DFT results

- Hf5TiZn4 in P4/mmm, No. 123: DFT-r2SCAN states at the Fermi level per eV per atom of its element (Hf 5d) 0.71, states at the Fermi level per eV per atom of its element (Ti 3d) 1.03, states at the Fermi level per eV per atom of its element (Zn 3d) 0.011
- Sc6Sn2P in P-62m, No. 189: DFT-r2SCAN states at the Fermi level per eV per atom of its element (Sc 3d) 1.05, states at the Fermi level per eV per atom of its element (Sn 5s) 0.005, states at the Fermi level per eV per atom of its element (Sn 5p) 0.18, states at the Fermi level per eV per atom of its element (P 3p) 0.050